Calculated properties

At the PBEsol ΔSCF on r²SCAN+rVV10 geometries level, a C atom (bonded to O and Co) of intact adsorbed CoCp(CO)2 on bare monoclinic HfO2(-111) (coverage 0.76 per nm²) (remark: not checked against measurements; less sure, as electrons probably drifted into a level that the hole pulls down) shows a core-level C 1s binding-energy shift (relative to C bonded to O and Co in gaseous CoCp(CO)2) of -1.26 eV.

At the r²SCAN ΔSCF on r²SCAN+rVV10 geometries level, a C atom (bonded to H, C and N; one of 2 alike) of intact adsorbed 1,3-dimethylimidazol-2-ylidene on amorphous SiO2 with 4.1 F per nm² (coverage 0.69 per nm²) (remark: not checked against measurements; one small patch, and a learned potential made the glass; the surface is metastable, as it has a lower form) shows a core-level C 1s binding-energy shift (relative to C bonded to H, C and N in gaseous IMe) of 1.13 eV, an initial-state part of the C 1s shift (relative to C bonded to H, C and N in gaseous IMe) of 1.84 eV and a final-state (screening) part of the C 1s shift (relative to C bonded to H, C and N in gaseous IMe) of -0.71 eV.

At the r²SCAN ΔSCF on r²SCAN+rVV10 geometries level, a C atom (bonded to 2 H, C and Si) of intact adsorbed (3-aminopropyl)triethoxysilane on hydroxylated monoclinic ZrO2(-111), with 4.5 bridging OH per nm² (coverage 0.75 per nm²) (remark: not checked against measurements; a bond of the surface opens) shows a core-level C 1s binding-energy shift (relative to C bonded to 2 H, C and Si in gaseous APTES) of 0.33 eV, an initial-state part of the C 1s shift (relative to C bonded to 2 H, C and Si in gaseous APTES) of 1.10 eV and a final-state (screening) part of the C 1s shift (relative to C bonded to 2 H, C and Si in gaseous APTES) of -0.77 eV.

At the r²SCAN ΔSCF on r²SCAN+rVV10 geometries level, a C atom (bonded to 3 H and C) of intact adsorbed EtI on bare W(110) surface (coverage 0.88 per nm²) (remark: not checked against measurements; at best metastable, as a reacted form is lower) shows a core-level C 1s binding-energy shift (relative to C bonded to 3 H and C in gaseous EtI, after adding the adsorbate-free surface's work function) of -1.28 eV, an initial-state part of the C 1s shift (relative to C bonded to 3 H and C in gaseous EtI, after adding the adsorbate-free surface's work function) of 0.94 eV and a final-state (screening) part of the C 1s shift (relative to C bonded to 3 H and C in gaseous EtI, after adding the adsorbate-free surface's work function) of -2.22 eV.

According to r²SCAN ΔSCF on r²SCAN+rVV10 geometries, a C atom (bonded to 3 H and C; one of 2 alike) of intact adsorbed acetylacetone (enol) on bare amorphous Al2O3 (coverage 0.90 per nm²) (remark: not checked against measurements; one small patch, and a learned potential made the glass; at best metastable, as a reacted form is lower) has a core-level C 1s binding-energy shift (relative to C bonded to 3 H and C in gaseous Hacac, a mean over 2 such atoms) of -0.20 eV, an initial-state part of the C 1s shift (relative to C bonded to 3 H and C in gaseous Hacac, a mean over 2 such atoms) of 0.41 eV and a final-state (screening) part of the C 1s shift (relative to C bonded to 3 H and C in gaseous Hacac, a mean over 2 such atoms) of -0.61 eV.